DFT results

Calculations on a Sr dopant on a Zr site (Sr_Zr) in amorphous ZrO2 (site average) with DFT-r2SCAN (remark: the same calculation in HSE06 failed its lab check; a learned potential made the glass) yield an E(0/1-) - E_VBM of 1.18 eV, an E(1-/2-) - E_VBM of 0.53 eV and an E(0/2-) - E_VBM of 0.85 eV.
Calculations on an As dopant on an O site (As_O) in amorphous Si2N2O (site average) with DFT-r2SCAN (remark: the same calculation in HSE06 failed its lab check in oxides; a learned potential made the glass) yield an E(1+/0) - E_VBM of 0.75 eV, an E(0/1-) - E_VBM of 1.56 eV and an E(1+/1-) - E_VBM of 1.16 eV.
With DFT-r2SCAN, we obtain for an Au dopant on a Si site (Au_Si) in amorphous Si3N4 (site average) (remark: the same calculation in HSE06 failed its lab check in oxides; a learned potential made the glass) an E(0/1-) - E_VBM of 0.47 eV, an E(1-/2-) - E_VBM of 1.65 eV, an E(2-/3-) - E_VBM of 1.98 eV and an E(1-/3-) - E_VBM of 1.81 eV.